{"formula": "o-hafnia", "sg": "Pca2_1", "case": "Hf-site Ti neighboring a vacancy on the O sublattice (Ti_Hf–V_O), charge -2, spin 1, on the O site with 4 Hf at a mean 2.18 Å, about C1 symmetry, nucleus: Ti with 6 O at 2.19 to 2.36 Å, part of the defect and with the most spin", "xc": "PBEsol on HSE06 geometries", "remark": "transition-metal guests' couplings missed their lab check; the electron may be partly the host's own; the orbital term is left out, and may be large", "A_dip(⁴⁷Ti) (A∥ = A_iso + 2A_dip) [MHz]": -2.87}
{"formula": "HfSiO4 (hafnium orthosilicate)", "sg": "I4_1/amd", "case": "Si antisite on the Hf site neighboring Hf-site Ti (Si_Hf–Ti_Hf), charge -1, spin 1/2, about Cs symmetry, nucleus: Ti with 7 O at 1.97 to 2.21 Å, part of the defect and with the most spin", "xc": "PBEsol on HSE06 geometries", "remark": "transition-metal guests' couplings missed their lab check; the orbital term is left out, and may be large", "A_dip(⁴⁷Ti) (A∥ = A_iso + 2A_dip) [MHz]": 15.4}
{"formula": "wurtzite aluminum nitride", "sg": "P6_3mc", "case": "Al-site Ti neighboring Al-site Zn (Ti_Al–Zn_Al), charge -1, spin 1/2, about Cs symmetry, nucleus: Ti with 4 N at 1.90 to 2.10 Å, part of the defect and with the most spin", "xc": "r²SCAN on HSE06 geometries", "remark": "transition-metal guests' couplings missed their lab check; the orbital term is left out, and may be large; in a test radical the isotropic part was over 25% off the all-electron value", "A_dip(⁴⁷Ti) (A∥ = A_iso + 2A_dip) [MHz]": 14.5}